rev-vdW-DF2 gives gaseous Sc(C5Me5)(C4H14NSi2)2 (C4H14NSi2 has SMILES C[SiH](C)[N-][SiH](C)C) (from the crystal with space group P-1, 2 formula units per primitive cell, an ordered model of a disordered crystal) a dipole moment μ of 0.08 D, an average scandium–nitrogen bond length of 2.090 Å and an average scandium–carbon bond length of 2.474 Å.

ωB97M-V//ωB97X-D3(BJ) predicts that the gas-phase oxidative addition Ru(cod)(CO)2 + SiH4 → RuH(SiH3)(cod)(CO)2 (cod: 1,5-cyclooctadiene) (remark: this method missed its lab check on transition metals' reaction enthalpies; the path may end in a higher isomer of the product) has an enthalpy of reaction at 298 K of -134.5 kJ mol⁻¹, a Gibbs free energy of the products relative to the reactants at 100 °C and 1 bar of -73.3 kJ mol⁻¹, a Gibbs free energy of the products relative to the reactants at 200 °C and 1 bar of -57.0 kJ mol⁻¹, a Gibbs free energy of the products relative to the reactants at 300 °C and 1 bar of -41.1 kJ mol⁻¹ and a Gibbs free energy of the products relative to the reactants at 400 °C and 1 bar of -25.3 kJ mol⁻¹.